Calculated properties

Cd3SeTe2 [P3m1], neutral Cd vacancy (next to 3 Se and 1 Te), 24-atom cell, from the pure elements
functional: DFT-PBE
E<sub>form</sub>: 2.80 eV

TiMoNi4 [F-43m], neutral Ti vacancy, 24-atom cell, from the pure elements
functional: SCAN
remark: doubtful: it includes the strain energy of another functional's geometry
E<sub>form</sub>: 3.84 eV

Mo4S3Se4Te [Pm], neutral Te-on-Se antisite (site 1 of 4), 24-atom cell, from the pure elements
functional: r²SCAN+D3(BJ)
E<sub>form</sub>: 0.91 eV

1T-iron(II) iodide, neutral Fe-site vacancy (VFe), Fe-rich limit, 27-atom supercell
functional: DFT-r2SCAN
remark: doubtful: it includes the strain energy of another functional's geometry
E<sub>form</sub>: -0.42 eV